{"compound": "tetragonal Tl₂BrCl", "space_group": "P4/mmm, no. 123", "method": "r²SCAN+rVV10", "m* of holes parallel to the (001) plane [mₑ]": 0.35, "hole effective mass along c [mₑ]": 0.66}
{"compound": "Ba2Pd4SnAs3", "space_group": "P-4m2", "method": "r2SCAN", "mean Bader effective charge Q_B of Ba [e]": 1.29, "mean Bader effective charge Q_B of Pd [e]": -0.42, "mean Bader effective charge Q_B of Sn [e]": 0.37, "mean Bader effective charge Q_B of As [e]": -0.42}
{"compound": "orthorhombic Fe₅NiPt₂", "space_group": "Pbam, no. 55", "method": "r2SCAN", "magnitude of m_s(Fe) with SOC [Bohr magnetons]": 3.10, "magnitude of m_s(Ni) with SOC [Bohr magnetons]": 0.81, "magnitude of m_s(Pt) with SOC [Bohr magnetons]": 0.38, "spin contribution to the total magnetic moment with SOC [μB per formula unit]": 16.35}
{"compound": "orthorhombic Sc₂S₂IBr", "space_group": "Pmm2, no. 25", "method": "r²SCAN+rVV10", "band center ε_4p − E_VBM of occupied Br states [eV]": -2.38}
{"compound": "tetragonal MnCoZn₂", "space_group": "I4/mmm, no. 139", "method": "r2SCAN", "abs(C_Q) for Co [MHz]": 30.6, "position of the highest-frequency peak in the cobalt NQR spectrum [MHz]": 6.56}
{"compound": "trigonal LiTl₂RuCl₆", "space_group": "P3̄m1, no. 164", "method": "r²SCAN+rVV10", "band center ε_3p − E_VBM of occupied Cl states [eV]": -3.32}
{"compound": "MnGaCr4S8", "space_group": "F-43m", "method": "r2SCAN", "dip position in the reflection spectrum [nm]": 410, "R at the reflectance dip [%]": 27}
{"compound": "triclinic Cu₂Fe₃V(PO₄)₆", "space_group": "P1, no. 1", "method": "r²SCAN+U shifted to the HSE06 gap", "static refractive index n(0)": 1.95, "ε_∞": 3.80, "refractive index at 589 nm": 2.08, "long-wavelength Δn": 0.121, "optical birefringence at 589 nm": 0.180, "direct-transition absorption onset at α = 1 × 10⁴ cm⁻¹ [eV]": 2.48}
{"compound": "Cu6ZnIn", "space_group": "Pmm2", "method": "r2SCAN", "density of electronic states at ε_F [per eV per atom]": 0.28}
{"compound": "C6H5F", "space_group": "P43212", "method": "HSE06", "calculated bandgap energy [eV]": 5.35}
{"compound": "rhombohedral Ba₃Er₄O₉", "space_group": "R32, no. 155", "method": "r2SCAN", "Pugh ratio (K/G)": 2.09, "v_l [km/s]": 4.99, "transverse sound velocity [km/s]": 2.69, "Debye sound velocity v_D [km/s]": 3.01, "Debye temperature [K]": 351, "minimum lattice thermal conductivity κ_min [W m⁻¹ K⁻¹]": 0.89}
{"compound": "BaAs2S4", "space_group": "P1", "method": "r²SCAN+rVV10", "m_e* (20° from [011̄]) [mₑ]": 0.71, "m_e* (20° from [11̄1̄]) [mₑ]": 1.4, "m_e* (23° from [111]) [mₑ]": 2.0}